Calculated properties

amorphous InGaZnO4, O atom (bonded to 2 Ga and 1 Zn; 2.85 Å from the defect) at interstitial H (charge -1; as H on metal; nearest metals Ga at 1.9 Å, In at 1.9 Å, Ga at 3.2 Å, Ga at 3.2 Å and Ga at 3.4 Å) | LAK on r2SCAN geometries (remark: such values missed their lab check; a learned potential made the glass; usually not the lowest form at this charge; includes a lasting rearrangement of the glass) | nuclear quadrupole coupling constant C_Q of ¹⁷O 4.24 MHz